DFT results

In-Ga-Zn oxide (amorphous, 1:2:1 metal atomic ratio), O atom (bonded to 1 In, 2 Ga and 1 Zn; 2.49 Å from the defect) at an O vacancy (charge 0; the missing O was bonded to 1 Ga and 3 Zn; nearest metals Zn at 1.5 Å, Zn at 1.6 Å, Zn at 1.6 Å, Ga at 2.7 Å and In at 3.5 Å) by r2SCAN (remark: not checked against measurements; a learned potential made the glass; with the core hole its sign may differ) => initial-state O 1s binding-energy shift (relative to its element's mean in the defect-free film) 0.09 eV, initial-state O 1s binding-energy shift (relative to the same atom without the defect) 0.48 eV
first transition state in the aqueous cleavage of the Si-O bond of Si(CH3)3-OSi(OH)3 (a cluster model of a silylated oxide or low-k film) by HF with acetic acid, 3 further explicit waters, etchant at 1 mol/L, its parts already together, associative path; at this point: Si-F forms and 2 H transfers by B3LYP-D4/C-PCM => Si-O distance (bond to the leaving group) 1.897 Å, magnitude of the imaginary frequency 300 cm-1, Si-F distance (forming bond) 1.945 Å, angle between the forming bond and the bond to the leaving group 177 degrees
Si(100)-(2×1), with one F on each dimer atom, etch step (*Ge)(*Si)SiF2 → the surface without it + SiF2(g) (SiF2 leaving; once the site has reacted with 1 F2; Ge in place of one of the site's Si neighbours), 1.18 nm² cell by HSE06-D3(BJ)//r2SCAN+rVV10 with a ωB97M-V cluster correction (remark: r2SCAN+rVV10 missed its lab check on barriers; no saddle was found) => activation barrier 2.95 eV, overall barrier (largest rise from any state to a later one, desorption included) 2.95 eV
Al dopant at the fcc-Cu Σ19[1-10](331) STGB, one Cu atom replaced by solute per 1.11 nm² of GB, 0.9 Å from the boundary plane by r2SCAN (remark: this method missed its lab check) => segregation energy from a substitutional site in bulk Cu (negative if bound) 0.01 eV
anatase TiO2 with 1 Ti replaced by Be plus 1 Be interstitial per 16 f.u., most favorable arrangement found, P1 symmetry, no external stress by r2SCAN+rVV10 (remark: not checked against measurements) => mean bond length of Ti 1.935 Å, effective coordination number of Ti 5.7, mean bond length of Be 1.651 Å, effective coordination number of Be 3.9
AsGa, substitutional Ni impurity at the Ga site, each chemical potential set to the energy per atom of the pure element by HSE06 (remark: a hybrid suits this metal reservoir poorly; not checked against measurements) => formation energy with Fermi level in mid gap 1.15 eV, most stable charge with Fermi level in mid gap -1 e, formation energy with Fermi level at valence band top (charge 0) 1.47 eV, formation energy with Fermi level at valence band top (charge -1) 1.83 eV, formation energy with Fermi level at valence band top (charge -2) 3.09 eV
interstitial In in amorphous InGaZnO4, q = +3, average of the lowest-energy sites of the cells by r2SCAN (remark: this method missed its lab check; a learned potential made the glass) => distance from In to its nearest atom 2.05 Å
Re(0001) whose terrace holds 1.0 O atoms per nm², etch step *ReO2 + *O → ReO3(g) (the Re is an adatom, and takes O from the terrace), lateral cell area of 1.05 nm² by RPBE//r2SCAN+rVV10 (remark: not checked against measurements; a higher saddle may lie on the way) => activation barrier 1.21 eV, reverse barrier (from the adsorbed products) 0.71 eV
amorphous HfO2 with a surface fluorine density of 6.7 nm⁻² by r2SCAN ΔSCF on r2SCAN+rVV10 geometries (remark: its lab check passed, but had no case like this; one small patch, and a learned potential made the glass; the surface is metastable, as it has a lower form; its calibration, in a metal, may not carry over) => core-level Hf 4f7/2 binding energy (interior line, about 7 Å deep, from the vacuum level, calibrated to one measured line) 21.88 eV
gaseous GeF4(NMe3) by PBE0-D3(BJ) => dipole moment 6.91 D, HOMO energy -9.29 eV, computed HOMO-LUMO gap 8.55 eV, zero-point energy 353.2 kJ/mol, standard entropy at 298 K 421 J/(mol K), harmonic wavenumber of the strongest infrared band 711 cm-1
binding of neutral C2H5NO2 to [WO2(OH)2(H2O)2] in water yielding [WO2(C2H4NO2)(OH)(H2O)] and 2 H2O, ligand, in any protonation state: glycinate by r2SCAN-D4/SMD//B3LYP-D4 with 12 explicit outer waters (remark: not checked against measurements, and ωB97M-V/SMD's mean absolute error on binding constants is 1.8 log units) => log10 of the equilibrium constant at 25 °C 0.2
Al(C2H5)(MeCp) adsorbed on Al/Sc-terminated Al3Sc(111) by rev-vdW-DF2 => shortest bond from adsorbate Al to surface Al 2.59 Å, shortest bond from adsorbate Al to surface Sc 2.83 Å, shortest bond from adsorbate C to surface Sc 2.78 Å, longest Al-C bond length within the adsorbate 2.08 Å, longest C-C bond length within the adsorbate 1.54 Å